When an isolated pair of neutral Ga and Tc atoms (lowest electronic state found, relative to the separate atoms) is calculated with scalar-relativistic CCSD(T) (remark: not checked against measurements), the potential energy of interaction with the atoms 2.2 Å apart is -1.067 eV.
We ran scalar-relativistic MP2 on the isolated neutral Cr–Co diatomic system (state: lowest found, energy reference: free atoms) (remark: not checked against measurements; less sure, as one determinant describes the pair poorly; far from CCSD(T), as second order isn't enough) and found that its potential energy of interaction with the atoms 1.5 Å apart is -3.869 eV and its potential energy of interaction with the atoms 1.6 Å apart is -2.891 eV.
We ran scalar-relativistic r²SCAN on an isolated pair of neutral Na and Rb atoms (lowest electronic state found, relative to the separate atoms) (remark: not checked against measurements) and found that its potential energy of interaction with the atoms 3 Å apart is -0.204 eV.
We ran scalar-relativistic LDA on the isolated neutral O–I diatomic system (state: lowest found, energy reference: free atoms) (remark: not checked against measurements) and found that its potential energy of interaction with the atoms 1.8 Å apart is -4.098 eV.
When the isolated neutral V–Ba diatomic system (state: lowest found, energy reference: free atoms) is calculated with scalar-relativistic r²SCAN (remark: not checked against measurements), the potential energy of interaction with the atoms 0.7 Å apart is 636.5 eV, the potential energy of interaction with the atoms 0.8 Å apart is 399.5 eV and the potential energy of interaction with the atoms 0.9 Å apart is 258.6 eV.
When an isolated pair of neutral C and Rb atoms (lowest electronic state found, relative to the separate atoms) is calculated with scalar-relativistic PBE0 (remark: not checked against measurements), the potential energy of interaction with the atoms 1.5 Å apart is 4.614 eV, the potential energy of interaction with the atoms 1.6 Å apart is 2.941 eV, the potential energy of interaction with the atoms 1.8 Å apart is 0.990 eV, the potential energy of interaction with the atoms 2 Å apart is -0.652 eV and the potential energy of interaction with the atoms 2.2 Å apart is -1.658 eV.
We ran scalar-relativistic PBE0 on the isolated neutral As–In diatomic system (state: lowest found, energy reference: free atoms) (remark: not checked against measurements) and found that its potential energy of interaction with the atoms 1.3 Å apart is 45.01 eV, its potential energy of interaction with the atoms 1.4 Å apart is 28.93 eV, its potential energy of interaction with the atoms 1.5 Å apart is 18.47 eV, its potential energy of interaction with the atoms 1.6 Å apart is 11.55 eV, its potential energy of interaction with the atoms 1.8 Å apart is 3.900 eV and its potential energy of interaction with the atoms 2 Å apart is 0.679 eV.
We ran scalar-relativistic PBE0 on the isolated neutral Br–Ru diatomic system (state: lowest found, energy reference: free atoms) (remark: not checked against measurements) and found that its potential energy of interaction with the atoms 1.3 Å apart is 43.84 eV, its potential energy of interaction with the atoms 1.4 Å apart is 27.11 eV, its potential energy of interaction with the atoms 1.5 Å apart is 16.30 eV, its potential energy of interaction with the atoms 1.6 Å apart is 8.999 eV, its potential energy of interaction with the atoms 1.8 Å apart is 1.192 eV and its potential energy of interaction with the atoms 2 Å apart is -1.935 eV.
We ran scalar-relativistic MP2 on the isolated neutral Ti–Xe diatomic system (state: lowest found, energy reference: free atoms) (remark: not checked against measurements) and found that its potential energy of interaction with the atoms 1.5 Å apart is 29.57 eV, its potential energy of interaction with the atoms 1.6 Å apart is 20.60 eV, its potential energy of interaction with the atoms 1.8 Å apart is 10.32 eV, its potential energy of interaction with the atoms 2.2 Å apart is 2.820 eV, its potential energy of interaction with the atoms 2.4 Å apart is 1.546 eV and its potential energy of interaction with the atoms 2.6 Å apart is 0.929 eV.
We ran scalar-relativistic r²SCAN on the isolated neutral Na–Tc diatomic system (state: lowest found, energy reference: free atoms) (remark: not checked against measurements) and found that its potential energy of interaction with the atoms 0.2 Å apart is 8865.9 eV, its potential energy of interaction with the atoms 0.25 Å apart is 5470.7 eV, its potential energy of interaction with the atoms 0.3 Å apart is 3560.9 eV, its potential energy of interaction with the atoms 0.35 Å apart is 2440.8 eV, its potential energy of interaction with the atoms 0.4 Å apart is 1748.1 eV and its potential energy of interaction with the atoms 0.45 Å apart is 1284.5 eV.
We ran scalar-relativistic LDA on an isolated pair of neutral C and O atoms (lowest electronic state found, relative to the separate atoms) (remark: not checked against measurements) and found that its potential energy of interaction with the atoms 0.05 Å apart is 9976.1 eV, its potential energy of interaction with the atoms 0.07 Å apart is 6391.1 eV, its potential energy of interaction with the atoms 0.1 Å apart is 3839.2 eV, its potential energy of interaction with the atoms 0.125 Å apart is 2708.3 eV, its potential energy of interaction with the atoms 0.15 Å apart is 1989.2 eV and its potential energy of interaction with the atoms 0.2 Å apart is 1164.3 eV.
When an isolated pair of neutral La and W atoms (lowest electronic state found, relative to the separate atoms) is calculated with scalar-relativistic LDA (remark: not checked against measurements; lacks spin-orbit coupling, which matters here), the potential energy of interaction with the atoms 1.8 Å apart is 0.646 eV, the potential energy of interaction with the atoms 2 Å apart is -4.032 eV and the potential energy of interaction with the atoms 2.2 Å apart is -5.164 eV.
When the isolated neutral Fe–Ru diatomic system (state: lowest found, energy reference: free atoms) is calculated with scalar-relativistic MP2 (remark: not checked against measurements; far from CCSD(T), as second order isn't enough), the potential energy of interaction with the atoms 1.3 Å apart is 13.38 eV, the potential energy of interaction with the atoms 1.4 Å apart is 3.681 eV and the potential energy of interaction with the atoms 1.5 Å apart is -1.431 eV.
We ran scalar-relativistic Hartree-Fock on an isolated pair of neutral Na and Kr atoms (lowest electronic state found, relative to the separate atoms) (remark: not checked against measurements) and found that its potential energy of interaction with the atoms 0.5 Å apart is 835.8 eV, its potential energy of interaction with the atoms 0.6 Å apart is 493.7 eV, its potential energy of interaction with the atoms 0.7 Å apart is 291.4 eV, its potential energy of interaction with the atoms 0.8 Å apart is 177.6 eV, its potential energy of interaction with the atoms 0.9 Å apart is 114.2 eV and its potential energy of interaction with the atoms 1 Å apart is 77.47 eV.
When an isolated pair of neutral Si and Zn atoms (lowest electronic state found, relative to the separate atoms) is calculated with scalar-relativistic MP2 (remark: not checked against measurements), the potential energy of interaction with the atoms 1.8 Å apart is 1.138 eV, the potential energy of interaction with the atoms 2 Å apart is -0.240 eV and the potential energy of interaction with the atoms 2.2 Å apart is -0.683 eV.
When the isolated neutral I–Lu diatomic system (state: lowest found, energy reference: free atoms) is calculated with scalar-relativistic ωB97M-V (remark: not checked against measurements), the potential energy of interaction with the atoms 1.5 Å apart is 41.56 eV, the potential energy of interaction with the atoms 1.6 Å apart is 27.95 eV, the potential energy of interaction with the atoms 1.8 Å apart is 11.21 eV, the potential energy of interaction with the atoms 2 Å apart is 2.800 eV, the potential energy of interaction with the atoms 2.2 Å apart is -1.401 eV and the potential energy of interaction with the atoms 2.4 Å apart is -3.373 eV.